First-principles data

DFT (r2SCAN) gives TiVN2 (space group P63/mmc, hexagonal) a calculated band gap of 0.00 eV.

PBE gives the B- and Y-decorated Σ7(21-30) boundary of Ru a segregation energy of -2.44 eV per solute and a boundary expansion of 1.14 Å.